First-principles data

bixbyite In2O3 (Ia-3), Hf on In's site next to Mg on In's site, charge +1, spin 1/2, on the In site with 6 O at a mean 2.18 Å and the In site with 6 O at a mean 2.19 Å, about C1 symmetry, nucleus: Hf with 6 O at 2.04 to 2.18 Å, part of the defect, 4.98 Å from the atom with the most spin by PBEsol on HSE06 geometries -> ∫(ρ↑ − ρ↓) dV over the atom's Voronoi cell 0.000 electrons
α-quartz SiO2 (P3221, No. 154), complex of a Sn dopant on a Si site and a Mg dopant on a Si site (Sn(Si)–Mg(Si)), minimum-energy configuration at every charge state by r2SCAN (remark: not checked against measurements) -> (2-/-) thermodynamic transition level above the valence band edge 2.57 eV, pressure coefficient of the (-1/-2) transition level relative to the valence band maximum 46 meV/GPa, shift per unit pressure of the (-1/-2) trap depth measured from the conduction band edge, E_C − E_T 47 meV/GPa
C diffusion along the (11-21)[1-100] symmetric tilt grain boundary in hcp Ru by r2SCAN (remark: this method missed its lab check) -> E_m(C_i) along [1-100] 1.09 eV, E_m(C_i) along [11-2-6] 1.09 eV
HCOO adsorbed on Rh(111) precovered with 1.9 acac per nm², 1.57 nm² cell, acac: acetylacetonate by RPBE//rev-vdW-DF2 (remark: the same calculation in rev-vdW-DF2 missed its lab check on clean surfaces) -> formation energy w.r.t. H2O(g) + CH4(g) + H2(g) 2.26 eV
Hf(NMe2)4 adsorbed on Ge(110), with one H on each top Ge atom, molecularly adsorbed at 0.74 per nm² by r²SCAN+rVV10 (remark: not checked against measurements) -> E_slab+ads − E_slab − E_ads,free -0.58 eV
Cr at the Σ5 (310)[001] symmetric tilt grain boundary in bcc Mo, most stable site, one solute atom per 0.78 nm² by r2SCAN -> closest Cr-Mo separation at the solute atom 2.48 Å, Bader charge on the Cr solute atom 0.26 e, Hirshfeld magnetic moment of the chromium solute 1.57 Bohr magnetons, V_Voronoi of the Cr solute 15.8 Å³
MoSi2 (molybdenum silicide) (I4/mmm, No. 139), Nb dopant on a Mo site (Nb(Mo)) by r2SCAN (remark: not checked against measurements; may not be converged with the cell's size) -> dissolution energy of Nb with elemental bulk Nb and Mo as reference states 0.17 eV
HfO2(-111) (monoclinic, clean surface), one impact of a neutral 25 eV Ar atom, off-normal angle 30°, line of incidence missing O at 1.0 Å below the top by 1.97 Å and Hf at 1.5 Å below the top by 0.48 Å, substrate at 0 K, z measured downward from the highest host atom, z < 0 above by r²SCAN molecular dynamics (remark: one trajectory, not a mean) -> instantaneous separation r between the projectile and its nearest neighbour at 1.2 fs 3.67 Å, instantaneous separation r between the projectile and its nearest neighbour at 7.1 fs 3.31 Å, instantaneous separation r between the projectile and its nearest neighbour at 13 fs 3.05 Å, instantaneous separation r between the projectile and its nearest neighbour at 18.9 fs 2.67 Å, instantaneous separation r between the projectile and its nearest neighbour at 24.9 fs 2.32 Å, instantaneous separation r between the projectile and its nearest neighbour at 30.9 fs 1.98 Å
hexagonal La2O3 (P-3m1), N on O's site next to Zr on La's site, charge +3, spin 1/2, on the O site with 4 La at a mean 2.39 Å, about C1 symmetry, nucleus: La with 7 O at 2.32 to 2.75 Å and 1 N at 3.26 Å, 3.26 Å from the atom with the most spin by r²SCAN on HSE06 geometries (remark: the isotropic part lacks core polarization) -> isotropic part of the ¹³⁹La hyperfine tensor 17.4 MHz, anisotropic ¹³⁹La hyperfine coupling constant b (A∥ = a + 2b) 6.03 MHz
Hf2Si2O5N2 (amorphous), reaction Hf-N + H2 → Hf-H + H-N of one molecule with one Hf-N bond, at one 2.01 Å bond picked for a low transition state, with the attacked Hf bonded to 3 O and 2 N, and the leaving N to 4 Hf at angles of 96°, 103° and 151° to the bond, with the molecule beside it, before it reacts by r²SCAN+rVV10 (remark: a learned potential made the glass) -> Bader charge on the attacked Hf atom 2.43 e, net Bader charge on the departing N -1.72 e, Bader effective charge of the attacking H atom from the molecule -0.06 e, Bader charge q(H) of the transferred atom 0.02 e
otherwise bare GaAs(110), reaction CH3* + H* → CH4(g) (recombinative desorption) at two bonded surface atoms (Ga-CH3 and P-H), cell cross-section 1.35 nm² parallel to the surface by r²SCAN+rVV10 (remark: not checked against measurements) -> reaction energy with products at infinite separation 0.19 eV, energy of reaction to the adsorbed products (desorption not included) 0.00 eV, desorption energy of the gaseous product 0.19 eV
Si–N bond scission in aqueous Si(CH3)(OH)2-NHSiH3, a molecular model of SiCN, by H2O with the aid of NH3, explicit solvation by 3 further H2O, 1 mol dm⁻³ etchant, associative mechanism as an alternative to the lowest route found by PBE0-D3(BJ)/SMD//B3LYP-D4 (remark: this method missed its lab check; ωB97M-V's Si-N barriers are far below those from measured etch rates) -> Gibbs free energy barrier at 25 °C (largest rise from the reactants or any preceding minimum) 87.4 kJ mol⁻¹